DFT results

cesium bismuth manganese telluride CsBiMn₄Te₃ (Amm2, orthorhombic) | HSE06 | largest atomic moment: 4.46 μB | magnetisation: 0.00 T | lead of parallel spins over the best other order: -210 meV per magnetic atom
BaNi₂SiO₆ (P2/c, monoclinic) | r2SCAN+U (remark: the magnetic order is undecided) | largest atomic moment: 1.68 μB | magnetisation: 0.05 T | size of the spin polarisation at Fermi level: 37 % | lead of parallel spins over the best other order: -3 meV per magnetic atom
sodium osmium fluoride Na₂OsF₇ (P1̄, triclinic) | r2SCAN (remark: the magnetic order is undecided) | largest atomic moment: 1.42 μB | magnetisation: 0.08 T | lead of parallel spins over the best other order: 0.0 meV per magnetic atom
intermetallic MnFeGa₂ (R3̄m, rhombohedral) | r2SCAN | largest atomic moment: 3.33 μB | magnetisation: 0.00 T | size of the spin polarisation at Fermi level: 0.00 % | lead of parallel spins over the best other order: -15 meV per magnetic atom
potassium lanthanum nickel nitride KLaNiN₂ (P2/m, monoclinic) | r2SCAN (remark: the magnetic order is undecided) | largest atomic moment: 0.44 μB | magnetisation: 0.01 T | size of the spin polarisation at Fermi level: 32 % | lead of parallel spins over the best other order: 5 meV per magnetic atom
intermetallic Fe₃Ru₃Ag (C2/m, monoclinic) | r2SCAN (remark: the magnetic order is undecided) | largest atomic moment: 2.99 μB | magnetisation: 1.02 T | size of the spin polarisation at Fermi level: 24 % | lead of parallel spins over the best other order: -1 meV per magnetic atom
gadolinium magnesium oxide Gd₂MgO₄ (Cmce, orthorhombic) | r2SCAN | largest atomic moment: 6.84 μB | magnetisation: 0.00 T | lead of parallel spins over the best other order: -5 meV per magnetic atom
zinc vanadium oxide ZnV₇O₁₂ (P1, triclinic) | r2SCAN+U (remark: the magnetic order is undecided) | largest atomic moment: 1.54 μB | magnetisation: 0.77 T | lead of parallel spins over the best other order: 0.0 meV per magnetic atom
SrFeSi2O6 (P-1) | r2SCAN+U | largest atomic moment: 3.42 μB | magnetisation: 0.00 T | lead of parallel spins over the best other order: -9 meV per magnetic atom
V3MnFe2 (P-3m1) | r2SCAN | largest atomic moment: 2.89 μB | magnetisation: 0.28 T | size of the spin polarisation at Fermi level: 61 %
Bi2Ni2S5 (Cmc21) | r2SCAN+rVV10 | largest atomic moment: 1.34 μB | magnetisation: 0.00 T | lead of parallel spins over the best other order: -100 meV per magnetic atom
manganese aluminum tin germanide Mn₄AlSnGe (P4/nmm, tetragonal) | r2SCAN | largest atomic moment: 3.94 μB | lead of parallel spins over the best other order: -77 meV per magnetic atom
cesium europium magnesium fluoride CsEuMgF₆ (Imma, orthorhombic) | r2SCAN+rVV10 (remark: the magnetic order is undecided) | largest atomic moment: 5.92 μB | magnetisation: 0.48 T | lead of parallel spins over the best other order: 0.0 meV per magnetic atom
Cr₅C₂Se (Cmmm, orthorhombic) | r2SCAN | largest atomic moment: 3.01 μB | magnetisation: 0.00 T | size of the spin polarisation at Fermi level: 0.00 % | lead of parallel spins over the best other order: -244 meV per magnetic atom
AuGaSiO₅ (P1, triclinic) | r2SCAN | largest atomic moment: 0.08 μB | magnetisation: 0.00 T | size of the spin polarisation at Fermi level: 39 % | lead of parallel spins over the best other order: 4 meV per magnetic atom
MgVCrCuZnSn (C2/m, monoclinic) | r2SCAN | largest atomic moment: 3.46 μB | magnetisation: 0.00 T | size of the spin polarisation at Fermi level: 0.00 %
V2PdAu2 (Immm) | r2SCAN | largest atomic moment: 2.12 μB | magnetisation: 0.00 T | size of the spin polarisation at Fermi level: 0.00 % | lead of parallel spins over the best other order: -172 meV per magnetic atom
manganese nickel silicide Mn₂NiSi₃ (P2₁2₁2₁, orthorhombic) | r2SCAN | largest atomic moment: 2.20 μB | magnetisation: 0.00 T | size of the spin polarisation at Fermi level: 0.00 % | lead of parallel spins over the best other order: -26 meV per magnetic atom
HfMnAs (Pnma) | r2SCAN | largest atomic moment: 2.92 μB | magnetisation: 0.00 T | size of the spin polarisation at Fermi level: 0.00 % | lead of parallel spins over the best other order: -15 meV per magnetic atom
MnF6 (P-1) | r2SCAN+U+rVV10 | largest atomic moment: 1.80 μB | magnetisation: 0.14 T | lead of parallel spins over the best other order: 8 meV per magnetic atom
mercury iron vanadium oxide HgFeVO₄ (F4̄3m, cubic) | r2SCAN+U | largest atomic moment: 3.80 μB | magnetisation: 0.00 T | lead of parallel spins over the best other order: -16 meV per magnetic atom
Cu2FeSc3O7 (R3m) | r2SCAN+U | largest atomic moment: 3.78 μB | magnetisation: 0.00 T | lead of parallel spins over the best other order: -247 meV per magnetic atom
zinc chromium fluoride ZnCrF₄ (P1̄, triclinic) | r2SCAN+U (remark: the magnetic order is undecided) | largest atomic moment: 3.12 μB | magnetisation: 0.63 T | lead of parallel spins over the best other order: 0.0 meV per magnetic atom
intermetallic Ti₃Mn₅Al (C2/m, monoclinic) | r2SCAN | largest atomic moment: 2.78 μB | magnetisation: 0.26 T | size of the spin polarisation at Fermi level: 4 %